At the hybrid DFT (HSE06) level, a near-interfacial O vacancy in the Al2O3/InAs(001) heterostructure (In-terminated substrate) (0.4 Å into the amorphous Al2O3 from interface 1, the upper cation-terminated (001) face of InAs against Al2O3, total charge 0, reaction: the O vacancy + H2 → 2 H on its cations) (remark: one path at one site in one model; the H2 is bound to the site; an end point may not be fully relaxed; may include a change elsewhere in the stack; not checked against measurements) shows an energy of the transition state relative to the neutral site alone and H2 in the gas of 0.66 eV and an energy of the final state relative to the neutral site alone and H2 in the gas of -0.31 eV.